With ωB97M-V//ωB97X-D3(BJ), we obtain for gaseous RuO2I⁺ (triplet, cation of: iododioxoruthenium) (remark: the singlet is spin-contaminated, so the true gap is probably about twice this; a ground state's spin is unsure) an electronic energy of the singlet relative to the triplet of 0.01 eV.
With PBE0-D3(BJ)//ωB97X-D3(BJ), we obtain for gaseous Ta(NtBu)⁻ (triplet, anion of: (tert-butylimido)tantalum) (remark: the singlet is spin-contaminated, so the true gap is probably about twice this) an electronic energy of the singlet relative to the triplet of 0.33 eV.
Calculations on gaseous Zr(OEt)⁺ (triplet, cation of: ethoxozirconium) with ωB97M-V//ωB97X-D3(BJ) (remark: the singlet is spin-contaminated, so the true gap is probably about twice this) yield an electronic energy of the singlet relative to the triplet of 0.17 eV.
With r²SCAN-D4//ωB97X-D3(BJ), we obtain for gaseous TiOF⁻ (triplet, anion of: fluorooxotitanium) (remark: the singlet is spin-contaminated, so the true gap may differ much; a ground state's spin is unsure) an electronic energy of the singlet relative to the triplet of 0.09 eV.
With B2GP-PLYP-D3(BJ)//ωB97X-D3(BJ), we obtain for gaseous MoCl(CO)3⁺ (triplet, cation of: tricarbonylchloromolybdenum) an electronic energy of the singlet relative to the triplet of 0.15 eV and an electronic energy of the quintet relative to the triplet of 0.46 eV.
Calculations on gaseous MoHCl3 (name: trichlorohydridomolybdenum) with r²SCAN-D4//ωB97X-D3(BJ) (remark: the singlet is spin-contaminated, so the true gap is probably about twice this) yield an electronic energy of the singlet relative to the triplet of 0.40 eV.
With PBE0-D3(BJ)//ωB97X-D3(BJ), we obtain for gaseous TiMeCl (name: chloro(methyl)titanium) (remark: the singlet is spin-contaminated, so the true gap is probably about twice this) an electronic energy of the singlet relative to the triplet of 0.39 eV.
Calculations on gaseous FeCp(SiH3)(CO) (name: carbonyl(cyclopentadienyl)(silyl)iron) with r²SCAN-D4//ωB97X-D3(BJ) (remark: the singlet is spin-contaminated, so the true gap may differ much) yield an electronic energy of the singlet relative to the triplet of 0.22 eV.